DFT results

- W3S7 in C2, no. 5: r²SCAN+rVV10 calculated smallest direct gap 1.39 eV